{"compound": "InGaZnO4 quenched into the amorphous state at 270 K ps⁻¹", "system": "Ga atom (bonded to 4 O; 3.94 Å from the defect) at interstitial H (charge -1; as a hydroxyl; nearest metals In at 2.6 Å, In at 2.7 Å, Ga at 2.8 Å, In at 2.8 Å and In at 3.0 Å)", "method": "LAK on r2SCAN geometries", "remark": "such values missed their lab check; a learned potential made the glass; metals trap two of the electrons, and in HSE06 such forms are almost never as stable as charge +1; includes a lasting rearrangement of the glass", "⁷¹Ga quadrupolar coupling constant C_Q [MHz]": 11.7}